Crystal & Space group & System & Theory & Remark & Result \\
\hline
FeAl3 & P42/mnm & Os substituting for Fe, 1 in 8 & r²SCAN & - & substitution energy -0.85 eV \\
Sn$_3$CuAuCo & P$\bar{3}$m1 & - & PET-OMat-S (machine-learned potential) & - & shear modulus (Hill average) 30.59 GPa; Young's modulus (Hill average) 82.16 GPa; elastic constant C11 116.0 GPa; elastic constant C12 75.86 GPa; elastic constant C13 63.74 GPa; elastic constant C33 148.6 GPa \\
Pt$_7$CaBa$_2$B$_2$ & C2/m & Pt$_\text{i}$[0], calculated in a cell of 36 atoms & BEEF-vdW & - & density of states within about 0.4 eV of the Fermi level 0.287 states/eV per atom \\
Cu$_2$Ti$_3$ & I4/mmm & - & HSE06 & doubtful: it includes the strain energy of another functional's geometry & formation energy -0.04 eV/atom \\